Simulation summary

hübnerite (manganese tungstate) / r2SCAN+U / density 7.22 g/cm³ / energy above competing phases -96 meV/atom; vs measured: density 7.12 g/cm³ (huebnerite, natural mineral)
Cu2HfSe3 (C2/m, No. 12) / r2SCAN+rVV10 / density 7.35 g/cm³ / energy above competing phases -1 meV/atom / cohesive energy 4.69 eV/atom
Ag2CdSnSe3S (Cm, No. 8), point defect Cu_i / the study of a defect (r2SCAN+rVV10, against HSE06's band edges) / defect's formation energy in mid-gap, under the growth that favours it 0.93 eV / interstitial's formation energy in mid-gap, from its element 0.50 eV
Ti2CoNi (P4/mmm) / r2SCAN meta-GGA / shear modulus 65 GPa / Young's modulus 173 GPa
(210)-oriented BiPtSe surface (P2_13, No. 198) / RPBE / surface energy 0.33 J/m2
ZrSi2 (Cmcm), (021) surface / RPBE / adsorption energy of H by RPBE -0.45 eV
Sr15CaIn16O40 (P1) / r2SCANh / calculated band gap 2.21 eV
Ba2Si5N8 (Pmn2_1, No. 31) / a search for surface states (r2SCAN) / calculated reach of empty surface states into the gap 0.55 eV / calculated reach of filled surface states into the gap 0.17 eV / calculated part of the gap that surface states fill 0.72 eV
K2Hg6Sn (P-3m1, No. 164) / r2SCAN meta-GGA / net magnetic moment 0.00 μB/atom
(100)-oriented KAg2SbS4 surface (I-42m, No. 121) / r2SCAN+rVV10 / surface energy 0.32 J/m2
Dy4Cd (I4/mmm, No. 139) / GGA-PBEsol / formation energy -0.13 eV/atom
ordered Ge0.5Si0.5S2 (I-4, No. 82) / HSE06 hybrid DFT / calculated band gap 3.64 eV